Computed values

RbKNaLiTe2 in Pmm2 by HSE06 -> calculated Eg 2.9 eV
Y-Ir-Rh-Zn compound Y₃Ir₂RhZn₃ in P6̄2m by r²SCAN -> ΔHf -0.8 eV atom⁻¹
Al2O3 in Pbcn, P substituting for Al, 1 in 16 by r²SCAN+D3(BJ) -> substitution energy E_sub 6.7 eV
(101̄1)-oriented Mg₂CaP₂O₈ surface in P3̄, film thickness 7.7 Å by BEEF-vdW (remark: doubtful: it includes the strain energy of another functional's geometry) -> E_surf 0.5 J m-2
strontium telluride (Sr₄Te₃) in R3̄m, (101̄1) slab, film thickness 11.9 Å by vdW-DF-cx (remark: doubtful: it includes the strain energy of another functional's geometry) -> E_surf 0.9 J m-2
barium gallium silicide (Ba₂Ga₃Si) in P6̄m2, substitutional Sb impurity at the Si site (Sb_Si), on 1 of 4 sublattice sites by r²SCAN -> lattice constant a 4.363 Å, unit-cell edge length c 10.38 Å, mean dopant-site bond length (CN = 3) 2.775 Å, change in average atomic volume 2.387 %
Pd-Ag compound Pd₄Ag₅ in I4/mmm, (001) slab, film thickness 4.0 Å by HSE12s (remark: doubtful: it includes the strain energy of another functional's geometry) -> E_surf 1.1 J m-2
W in Pm-3n, (110) surface, 15.1 Å film by GAM -> average DOS within approximately ±0.2 eV of the Fermi level 0.760 states/eV per atom
tin nickel selenide (SnNi₂Se₃) in P3̄m1, (0001) slab, film thickness 5.1 Å by r²SCAN -> E_surf 0.3 J m-2
potassium gold iodide (KAuI₄) in P2₁/c, (001) slab, film thickness 20.3 Å by r²SCAN -> calculated min. direct gap 0.696 eV
Cr-Pt compound CrPt₅ in P4/mmm, (101) slab, film thickness 10.6 Å by PBEsol (remark: doubtful: the cells may be in different spin or electronic states, so their differences needn't come from the stated change) -> spin polarisation of the electronic states near the Fermi level 4.66 %, largest single-site spin moment (m_max) 1.478 μB
Mg-Y-Pd compound Mg₂YPd₅ in I4/mmm by r²SCAN-L -> average DOS within approximately ±0.4 eV of the Fermi level 0.332 states/eV per atom
Nb-Pb compound NbPb₂ in Fddd by HSE06 -> ΔHf 0.1 eV atom⁻¹
yttrium platinum arsenide (Y₂PtAs₂), (112̄0)-oriented film, ≈8-Å-thick layer, indices in the ordered crystal's lattice basis by PBEsol -> E_vac − E_VBM 3.9 eV
La-Co-Zn compound LaCoZn in P6̄2m, (101̄0) slab, film thickness 6.1 Å by PBEsol (remark: doubtful) -> average DOS within approximately ±0.2 eV of the Fermi level 0.702 states/eV per atom
Y-Sc-Cu compound YSc₂Cu in Cmcm by PET-OMAD-S (machine-learned potential) -> lowest optical phonon frequency at Γ (imaginary shown as negative) 74.22 cm-1